Calculated properties

hcp Y (space group P63/mmc) by BEEF-vdW => elastic constant C66 26.2 GPa; vs experimental value: C66 24.7 GPa